With r²SCAN+rVV10, we obtain for the Ru/o-Hf0.5Zr0.5O2/Ru stack in short circuit ((111)-oriented Pca2_1 film, (0001)-oriented metal) (6 cation planes thick, ordered alloy, hcp Ru strained to fit the film, abrupt single-domain model, polarization counted from cubic fluorite, with La in place of all the outermost cations and 1/2 O removed for each outermost cation at its top interface, polarized away from the top interface, at the interface that the polarization points toward) (remark: not checked against measurements) an areal density of contacts from the film's O to the electrode's Ru of 6.6 per nm², a shortest length of contacts from the film's O to the electrode's Ru of 2.04 Å, a mean length of contacts from the film's O to the electrode's Ru of 2.08 Å, an areal density of contacts from the film's Zr to the electrode's Ru of 17.7 per nm², a shortest length of contacts from the film's Zr to the electrode's Ru of 2.97 Å and a mean length of contacts from the film's Zr to the electrode's Ru of 3.42 Å.